First-principles data

CaNiAl, (010) film, about 8 Å thick (on the ordered crystal's own axes), with Co for the outermost Ni / HSEsol / mean density of states in a window of roughly ±0.2 eV centred on E_F: 0.566 states/eV per atom / spin polarization near the Fermi level: -11.17 % / maximum spin magnetic moment on a single atom: 1.845 Bohr magnetons
(001)-oriented Fe₂Co₃Pt₄ surface [C2/m, monoclinic], 15.0 Å film / PBEsol / mean density of states in a window of roughly ±0.2 eV centred on E_F: 1.007 states/eV per atom / spin polarization near the Fermi level: -56.58 % / maximum spin magnetic moment on a single atom: 2.924 Bohr magnetons
BaMg₂Si₂ [I4/mmm, tetragonal], Li replacing Mg, 1 in 10 / OFR2 (remark: doubtful: it includes the strain energy of another functional's geometry) / energy of substitution: -0.10 eV
LiLaAu₂Zn₂ [C2/m, monoclinic] / r2SCAN / cell volume per atom: 19.8 A^3/atom